Computed values

r²SCAN gives tetragonal Ba$_{4}$Ag$_{2}$Zn (No. 139) a wavelength at the reflectance minimum of 610 nm and a reflectivity at the dip of 31 %.
HSE predicts that AlIr2O6 (P321) has a calculated band gap E$_{g}$ of 0.00 eV.
r²SCAN+rVV10 gives tetragonal Ba$_{2}$CaAg$_{3}$Sb$_{4}$ (No. 115) a σ$_{abs}$/V for a small spherical nanoparticle in water at λ = 400–700 nm of 12 μm²/μm³ and a σ$_{abs}$/V for a small spherical nanoparticle in water at λ = 700–1350 nm of 11 μm²/μm³.
r²SCAN predicts that CaCu12 (I4/mmm) has a Ca-3d N(E$_{F}$) per eV per Ca atom of 0.28 and a Cu-3d N(E$_{F}$) per eV per Cu atom of 0.089.